[r²SCAN+rVV10] ClF₃ adsorption on AlN(0001) covered by NH₂ on 0.75 and NH₃ on 0.25 of the top Al atoms, non-dissociative adsorption, θ = 1.00 nm⁻² (remark: the slab has an unscreened polarization field; at best metastable, as a reacted form is lower in r2SCAN+rVV10): shortest bond from adsorbate Cl to surface N = 2.30 Å, shortest N-H···F hydrogen bond length, from surface H to acceptor F = 1.90 Å, largest change in d(Cl–F) from the free to the adsorbed molecule = 0.112 Å
[r²SCAN+rVV10] Cl adatom on GaN(0001) with 0.75 ML NH₂ and 0.25 ML NH₃ (per top-layer Ga atom), surface coverage 0.95 /nm² (remark: the slab has an unscreened polarization field): shortest bond from adsorbate Cl to surface N = 2.48 Å, shortest N-H···Cl hydrogen bond length, from surface H to acceptor Cl = 2.17 Å